## free pair of neutral magnesium and argon atoms, energetically lowest electronic state obtained
scalar-relativistic r2SCAN results
E(HOMO) at a distance of 1.5 Å: -3.68 eV
E(HOMO) at a distance of 1.6 Å: -3.68 eV
E(HOMO) at a distance of 1.8 Å: -3.71 eV
E(HOMO) at a distance of 2 Å: -3.80 eV
E(HOMO) at a distance of 2.2 Å: -3.94 eV
E(HOMO) at a distance of 2.4 Å: -4.10 eV

## the aqueous cleavage of the Si-N bond of Si(NH2)3-N(SiH3)2 (a cluster model of silicon nitride) by F⁻ with NH4⁺, 3 further explicit waters, etchant at 1 mol/L, its parts already together, associative path
PBE0-D3(BJ)/SMD//B3LYP-D4 results
remark: this method missed its lab check
relative Gibbs energy of the pre-reactive complex (25 °C, separated reactants as zero): 13.1 kJ/mol
Gibbs free energy of the first transition state (Si-O bond formation and H transfer) relative to the separated reactants at 25 °C: 54.7 kJ/mol
relative Gibbs energy of intermediate 1 (adduct, 25 °C, separated reactants = 0): 5.0 kJ/mol
free energy of the hydrogen-transfer transition state TS2 with respect to the isolated reactants at 25 °C: 10.6 kJ/mol
relative Gibbs energy of the adduct INT2 (25 °C, separated reactants as zero): -18.4 kJ/mol
ΔG(TS3, Si–F formation) vs. separated reactants at 25 °C: 26.8 kJ/mol